At the LAK on r2SCAN geometries level, an O atom (bonded to 2 In and 1 Ga; 3.86 Å from the defect) at an O vacancy (charge +2; the missing O was bonded to 1 In, 1 Ga and 2 Zn; nearest metals Zn at 2.2 Å, Zn at 2.4 Å, In at 2.4 Å, Ga at 3.0 Å and In at 3.6 Å) in InGaZnO4 in the amorphous state (remark: such values missed their lab check; a learned potential made the glass; includes a lasting rearrangement of the glass) shows a ¹⁷O quadrupolar coupling constant C_Q of 4.56 MHz.
At the GGA-PBEsol level, SrTiO3 (perovskite, 8 f.u. cell, 4 Ca in place of Sr) (single quasirandom Pm structure, (001) thin film at a biaxial misfit strain of -1%, pseudocubic lattice parameters a ≤ b) (remark: the same calculation in r2SCAN+rVV10 missed its lab check; the perovskite cell's tilts and polarity may come from its cation order; for one orientation of the dopants; the cell is polar, so this may be a frozen ferroelectric's response; r2SCAN+rVV10 missed a lab check of how strain shifts anatase's soft mode; omits the quantum motion that keeps real SrTiO3 non-polar) shows a soft-mode frequency ωs in the a direction of 89 cm^-1, a polar soft-mode frequency ωSM along b of 40 cm^-1, a frequency of the soft mode polarized along c of 110 cm^-1, a fraction of the a-axis ionic permittivity due to the soft mode of 0.43, a ratio of the soft-mode dielectric strength to the ionic permittivity along b of 0.17 and a soft-mode share of the c-axis lattice permittivity of 0.17.
According to r2SCAN + Boltzmann transport with a constant mean free path, La3B2N4 [Immm] (r2SCAN structure, axes a < b < c) (remark: this method missed its lab check; a component's sign depends on the scattering that is assumed; so anisotropic that a polycrystal's value can lie far from the mean) has an ordinary Hall coefficient R0 at 295 K in a weak field parallel to a (negative for electron-like carriers) of -22.4 ×10⁻¹⁰ m³/C, a normal Hall coefficient at 295 K (low field along b, negative for n-type conduction) of 7.58 ×10⁻¹⁰ m³/C, a low-field ordinary RH (295 K, H ∥ c) of 3.98 ×10⁻¹⁰ m³/C and a direction-averaged ordinary low-field Hall coefficient RH at 295 K (negative for electrons) of -3.61 ×10⁻¹⁰ m³/C.
According to ωB97M-V//ωB97X-D3(BJ), the gas-phase dissociation SnMe3(CH2SiMe3)⁺ → SnMe2(CH2SiMe3)⁺ + CH3 (remark: not checked against measurements) has a reaction energy for dissociation at 0 K of 0.67 eV.
At the harmonic transition-state theory on optB88-vdW//rev-vdW-DF2 level, the surface reaction SiHCl3_ads → SiHCl2_ads + Cl_ads on tetragonal MoSi2(110) terminated by both Mo and Si atoms (remark: the same calculation in rev-vdW-DF2 missed its lab check on barriers) shows a log10 of the rate constant of the forward reaction in s⁻¹ at 200 °C of 10.9, a log10 of the rate constant of the forward reaction in s⁻¹ at 300 °C of 11.3, a log10 of the rate constant of the forward reaction in s⁻¹ at 400 °C of 11.5, a lg(k_rev/s⁻¹) at 300 °C, site-normalised, unit coverages of 8.5 and a log10 of the reaction probability per incident gas molecule at 300 °C of 0.0.
At the ωB97M-V//r2SCAN+rVV10 level, a full inhibitor layer of aniline (bound by aniline + NH2* → C6H6N* + NH3) on aminated m-HfO2(001) with 3.8 bridging NH2/nm² and 3.8 bridging OH/nm² (grafting density 3.8 molecules/nm², 1.06 nm² simulation cell) (remark: r2SCAN+rVV10 missed its lab check on layers' densities and losses; the slab has a lower form) shows a mean ΔE_rxn per molecule of -0.21 eV and a reaction energy for returning the most weakly bound molecule to the layer of -0.34 eV.
At the HSE level, a copper interstitial (Cu(i)) in α-aluminum oxide [R-3c] (charge +2, spin 1/2, about Ci symmetry, nucleus: Cu with 6 O at 1.93 to 2.06 Å and 2 Al at 2.25 Å, part of the defect and with the most spin) (remark: transition-metal guests' couplings missed their lab check; much of the isotropic part may be the PAW potential's error; the orbital term is left out, and may be large) shows an isotropic ⁶³Cu HFCC of -284 MHz.
At the ωB97M-V//ωB97X-D3(BJ) level, gaseous GaCl(SMe) (name: chloro(methanethiolato)gallium) (remark: not checked against measurements) shows an adiabatic ionization potential of 7.37 eV.
At the rev-vdW-DF2 level, atomic Cl adsorbed on Mo(110) shows a shortest interfacial Cl–Mo bond, adsorbate Cl to surface Mo of 2.49 Å.
At the transition-state theory on rev-vdW-DF2//r2SCAN+rVV10 level, the reaction MeSH → SMe* + H* (by S-H scission, opening one of the surface's Si-O bonds; MeSH = methanethiol) on methylated amorphous SiO2 as a model for SiOCH, with 2.8 Si–CH3 nm⁻² and 1.4 OH nm⁻² (1.45 nm² periodic slab, gas held at 10 Pa) (remark: this method missed its lab check on sticking probabilities; one patch of a glass that a learned potential made; the slab may have a lower form) shows an Arrhenius activation energy at 250 °C, relative to the adsorbed state of 1.40 eV, a log10 k_fwd (k_fwd in s⁻¹, adsorbed reactant) at 250 °C of -2.0, a base-10 logarithm of the reverse rate coefficient in s⁻¹ at 250 °C of 4.5 and a log10 of forward reaction events per site per second at 250 °C, disregarding the reverse reaction of -8.9.
According to RPBE ΔSCF on r2SCAN+rVV10 geometries, a B atom (in BH2; bonded to 2 H, and to 3 Ru of the surface) of the adsorbed product of the step BH3 → BH2* + H* on bare Ru(0001) (coverage 0.99 per nm²) (remark: not checked against measurements; the product may have lower forms) has a shift in B 1s core ionisation energy (binding energy plus adsorbate-free surface work function) relative to boron attached to 3 H in BH3 gas of -4.56 eV.
According to HSE, V_O with 2 added H near the a-Al2O3/a-InGa3Zn2O8 interface (2.6 Å into the a-InGa3Zn2O8 from interface 1) (remark: one site in one model; the passivant doesn't stay bonded at the defect; its depth differs with its charge; this method missed its lab check) has an isotropic part of the 67Zn hyperfine tensor at the atom with the largest spin, charge state +3 of 305.9 MHz.